At the AMSET (on r²SCAN's bands) level, BaSnS3 in Pnma shows an electron mobility in the cell of 19.4 cm2/V·s and a μh in the photovoltaic cell of 9.6 cm2/V·s.
At the AMSET (on r²SCAN's bands) level, AgCd2AlS4 in Pmn21 (light: 638, lifetime: 1, gap: HSE06, bands: semilocal) shows an electron mobility in the cell of 174.2 cm2/V·s and a μh in the photovoltaic cell of 7.3 cm2/V·s.
According to AMSET (on r²SCAN's bands), orthorhombic perovskite LaGaO3 has an electron mobility in the cell of 75.8 cm2/V·s and a μh in the photovoltaic cell of 7.1 cm2/V·s.
According to AMSET (on r²SCAN's bands), InGaTeS2 in Cmc21 has an electron mobility in the cell of 96.9 cm2/V·s and a μh in the photovoltaic cell of 26.5 cm2/V·s.
According to AMSET (on r²SCAN's bands), skutterudite Ge3Ir2S3 has an electron mobility in the cell of 17.4 cm2/V·s and a μh in the photovoltaic cell of 412.2 cm2/V·s.
According to AMSET (on r²SCAN's bands), Ba2PCl in R-3m has an electron mobility in the cell of 18.7 cm2/V·s and a μh in the photovoltaic cell of 0.8 cm2/V·s.
At the AMSET (on r²SCAN's bands) level, BeGeAs2 in I-42d shows an electron mobility in the cell of 681.9 cm2/V·s and a μh in the photovoltaic cell of 583.2 cm2/V·s.
According to AMSET (on r²SCAN's bands), Er3GaS6 in Cmc21 (light: 450, lifetime: 1, gap: G0W0, bands: semilocal) has an electron mobility in the cell of 18.6 cm2/V·s and a μh in the photovoltaic cell of 30.9 cm2/V·s.